crystal & space group & functional & remark & highest zone-center phonon frequency [cm-1] \\
\hline
GaScGe2O7 & C2 & r2SCAN & without LO-TO splitting & 970 \\